With rVV10, we obtain for BiSb$_{3}$S$_{6}$ (No. 8) a calculated direct gap E$_{g}$,dir of 0.559 eV.